At the r²SCAN level, BiO₄Te (Cc) shows a single-crystal elastic constant C11 of 145 GPa, a single-crystal elastic constant C12 of 33.5 GPa, a single-crystal elastic constant C13 of 81.3 GPa, a single-crystal elastic constant C22 of 110 GPa, a single-crystal elastic constant C23 of 64.8 GPa and a single-crystal elastic constant C33 of 138 GPa.

According to r²SCAN, PrNi2B2C (I4/mmm) has a root mean square atomic displacement (C, ∥ c, 298 K) of 0.077 Å and a u_rms,⊥c(C, 298 K) of 0.073 Å.

At the r²SCAN level, antipovite (Cu₅O₁₀P₂) (remark: without LO-TO splitting) shows a highest optical phonon frequency at Γ of 1131 1/cm.

At the r²SCAN level, AlInLa₂O₆ (P2₁/c) shows a static ε_r of 23.2.